{"formula": "Rb2PtBr4", "sg": "I4/mmm, tetragonal", "xc": "r2SCAN+rVV10", "formation energy [eV/atom]": -1.28}
{"formula": "SrZnP2", "sg": "Pnma, orthorhombic", "xc": "DFT-r2SCAN", "DOS(E_F) [per eV per atom]": 0.067}
{"formula": "Y5AgAu4", "sg": "P4/mmm, tetragonal", "xc": "DFT-r2SCAN", "bandwidth of hyperbolic dispersion [eV]": 0.00, "average interband dielectric loss factor ε″ over the 800–2500 nm band": 28}
{"formula": "MnNbVO6", "sg": "Pca21, orthorhombic", "xc": "r2SCAN+U", "nearest-neighbour bond length d(V–O) [Å]": 1.68, "nearest-neighbour bond length d(Nb–O) [Å]": 1.81, "nearest-neighbour bond length d(Mn–O) [Å]": 2.10}
{"formula": "CdCON2H4Cl2", "sg": "P-1", "xc": "r2SCAN+rVV10", "principal EFG component V_zz at the Cd site [×10²¹ V/m²]": -2.19, "η_Q(Cd)": 0.78, "principal EFG component V_zz at the C site [×10²¹ V/m²]": 2.78, "η_Q(C)": 0.17, "principal EFG component V_zz at the O site [×10²¹ V/m²]": 12.9, "η_Q(O)": 0.50}
{"formula": "Mg2C3", "sg": "C2/m, monoclinic", "xc": "DFT-r2SCAN", "formation energy [eV/atom]": 0.11, "measured": "Mg2C3 (hexagonal): formation enthalpy 79.5 kJ/mol (298.15 K)"}
{"formula": "Y10C3Bi4", "sg": "I4/mmm, tetragonal", "xc": "r2SCAN+rVV10", "reflectance trough wavelength [nm]": 560, "dip reflectivity R_dip [%]": 26}
{"formula": "SbCl3F2", "sg": "I-4, tetragonal", "xc": "r2SCAN+rVV10", "basal-plane hole effective mass [m_0]": 40}